Simulation summary

GGA-PBEsol run on CuBSSe (Cc, monoclinic), ε_biax = +1.6% in the (100) plane finished: volume = 15.5 Å³/atom
r²SCAN run on Y6As2SbBi3 (C2/m, monoclinic), -4.5% uniaxial strain parallel to [100] finished: lattice constant a = 18.08 Å, lattice constant b = 4.361 Å, lattice constant c = 8.698 Å, density = 7.068 g/cm³, mean distance to the nearest neighbour = 2.923 Å, shortest distance from As to its first shell of neighbours = 2.845 Å
MS2 run on Au4CuZnGa2 (P4/mmm, tetragonal) (remark: doubtful: it includes the strain energy of another functional's geometry) finished: formation energy = -0.16 eV/atom
SevenNet-l3i5 (machine-learned potential) run on CaTiPb2O6 (F-43m, cubic) finished: lowest optical phonon at the zone centre (negative if imaginary) = -207.3 cm⁻¹
MACE-MPA-0 (machine-learned potential) run on LuInOSe2 (P4/nmm, tetragonal) finished: shear modulus (Hill average) = 26.21 GPa, Young's modulus (Hill average) = 69.69 GPa, Poisson's ratio (Hill average) = 0.330, longitudinal speed of sound in a polycrystal = 3.777 km/s, transverse speed of sound in a polycrystal = 1.904 km/s, elastic Debye temperature = 229.3 K
HSE06+D3(BJ) run on C8H7PO2 (P2_1, monoclinic) (remark: doubtful: it includes the strain energy of another functional's geometry) finished: formation energy = -0.12 eV/atom
GGA-PBEsol run on Cu4Al3Sn3 (P3m1, trigonal) finished: formation energy = -0.07 eV/atom
r²SCAN+SOC run on Rh5Al3 (Cmmm, orthorhombic) finished: formation energy = -0.79 eV/atom
HSE run on TiNiAl4 (P2/c, monoclinic) (remark: doubtful: it includes the strain energy of another functional's geometry) finished: energy relative to the F222 order = -66.52 meV/atom
MACE-MPA-0 (machine-learned potential) run on Hf2MoIn (P4/mmm) finished: volume = 20.0 Å³/atom
GGA-PBEsol run on Ca4La4Sb3As (Amm2, orthorhombic) finished: volume = 29.6 Å³/atom
HSE run on LiZrNiIn (P4/nmm, tetragonal) finished: density of states within about 0.4 eV of the Fermi level = 0.359 states/eV per atom